Q: What does r2SCAN give for orthorhombic Mg₃ScS₄ (magnesium scandium sulfide) in Cmmm?
A: The theoretical energy gap is 0.00 eV.